With GFN1-xTB (tight binding), we obtain for Ag4CuCl5 (R3m) a hole mass (harmonic mean over directions) of 6.197 m_e.
Calculations on Rh2NiCuAl4 (Amm2) (at 5 GPa) with HSE06 yield a volume of 13 Å³/atom.